WCo7 in Pmm2 | MACE-MPA-0 (machine-learned potential) | energy of formation 0.06 eV per atom
Cd2LuPt in P4/mmm | GGA-PBE (remark: doubtful: it includes the strain energy of another functional's geometry) | energy of formation -0.49 eV per atom
LaO14Ta2Y5 in C2/m | GGA-PBE (remark: doubtful: it includes the strain energy of another functional's geometry) | energy of formation -3.40 eV per atom
ordered Cd0.5Hg0.5Se0.5Te0.5 in R3m | GGA-PBEsol | energy of formation -0.31 eV per atom
MgScAgTl in F-43m | r2SCAN meta-GGA | energy of formation -0.28 eV per atom
CHfPbSn in R3m | rev-vdW-DF2 | energy of formation 0.21 eV per atom
CuGaS2 in P4/mmm | GGA-PBE | energy of formation -0.32 eV per atom
ordered PbSn0.5Ge0.5F4 in P4mm | PET-MAD-S 1.6 (machine-learned potential) (remark: doubtful: it includes the strain energy of another functional's geometry) | energy of formation -2.44 eV per atom
NiAs-type BiPt | SevenNet-l3i5 (machine-learned potential) | energy of formation -0.29 eV per atom
Zr3HfTi4Si8 in Pmm2 | MACE-MPA-0 (machine-learned potential) | energy of formation -0.53 eV per atom
NaPF4 in Cmcm | GGA-PBEsol | energy of formation -2.43 eV per atom
As2Ba in P6/mmm | DFT-LDA | energy of formation -0.79 eV per atom
RhCo in Pm-3m | DFT-LDA | energy of formation 0.26 eV per atom
Sn2SSe3 in P3m1 | r²SCAN+D3(BJ) | energy of formation -0.47 eV per atom
CoFeNi in I4mm | GGA-PBEsol | energy of formation 0.01 eV per atom
Ag3Ca3PSb2 in P-6 | PET-OMat-S (machine-learned potential) | energy of formation -0.70 eV per atom
Hf3Zr5N8 in P-6m2, P-6m2 order with 12% unlike pairs | r2SCAN meta-GGA | energy of formation -1.95 eV per atom
ferroelectric LiO3Ta in R3c, R3c starting geometry | revPBE | energy of formation -2.54 eV per atom [experiment: formation enthalpy = -1419.2 kJ/mol (hexagonal, 298 K)]
AlGaNSb in P3m1 | PET-MAD-S 1.6 (machine-learned potential) | energy of formation -0.14 eV per atom
ordered In0.8Al0.2P0.6Sb0.4 in Cm | GGA-PBE (remark: doubtful: it includes the strain energy of another functional's geometry) | energy of formation -0.19 eV per atom
HgPbSSe in Pmm2 | GGA-PBE | energy of formation -0.25 eV per atom
ordered In0.25Ga0.25Al0.5Sb in P1, P1 atomic arrangement with 54% mixed pairs | PET-OMat-S (machine-learned potential) | energy of formation -0.12 eV per atom
AsCd2Cl in R3m | WC | energy of formation -0.33 eV per atom
ordered Ga0.625Al0.375Te in P3m1 | PET-MAD-S 1.6+D3(BJ) (machine-learned potential) | energy of formation -0.44 eV per atom